First-principles data

DFT-r2SCAN run on TiWRe2 (space group R-3m) finished: magnetic moment per atom = 0.0 Bohr magnetons per atom
DFT-HSE06 run on Bi14O20(SO4) (space group Cm) finished: volume = 17 A^3/atom
DFT-HSE06 run on ZrNbO3N (space group P21, No. 4) finished: calculated band gap E_g = 3.8 eV
strained cells' stresses (r²SCAN+rVV10) run on Bi4Te3S3 (space group R3m, No. 160) finished: input longitudinal modulus for the AMSET calculation = 58 GPa
r²SCAN+rVV10 run on KBaCu2Sb2 (space group P-3m1), (11-24) surface finished: surface energy = 0.7 J m-2
DFT-HSE06 run on La2Hf2O7 pyrochlore finished: calculated band gap E_g = 6.0 eV; vs observed: La2Hf2O7 (Fd-3m): band gap = 5.6 eV (film, photoconductivity)
r²SCAN+rVV10 run on Hg2TlBi2 (space group I4/mmm, No. 139) finished: volume = 28 A^3/atom
DFT-r2SCAN run on BeP2 (space group C2/c, No. 15) finished: magnetic moment per atom = 0.0 Bohr magnetons per atom
DFT-r2SCAN run on Ca2AgN (space group Cmcm, No. 63) finished: crystallographic density D_x = 4.16 g cm⁻³, E_compound − E_competing phases = -4 meV atom⁻¹, cohesive energy per atom = 3.67 eV per atom, electronic DOS g(E_F) = 0.12 per eV per atom
DFT-r2SCAN run on Y2ScAlN (space group P4/mmm, No. 123), (110) face finished: surface energy = 1.6 J m-2
an optimally tuned hybrid (PBE-based, with a spin-orbit correction) run on CaCd2P2 (space group P-3m1, No. 164) finished: calculated difference between the minimum direct gap and the fundamental gap with the optimally tuned hybrid functional = 0.00 eV
r²SCAN+rVV10 run on In4Te2S (space group Pnnm) finished: modulus of rigidity (G) = 15 GPa, Young's modulus = 39 GPa
DFT-r2SCAN run on Cu2Te2Se (space group P-1, No. 2) finished: E_f = 0.0 eV per atom
PBEsol, with HSE06's band energies run on CuZn2AlSe4 (space group I-42m, No. 121), carriers: electrons finished: percentage of n-type resistivity due to acoustic-phonon scattering, rounded to the nearest 5% = 0.00 %, electron density-of-states effective mass (HSE06) = 0.15 m₀
DFT-r2SCAN run on CaPdO3 (space group Cmcm, No. 63) finished: E_f = -1.7 eV per atom
DFT-r2SCAN run on GeO (space group P212121, No. 19) finished: magnetic moment per atom = 0.0 Bohr magnetons per atom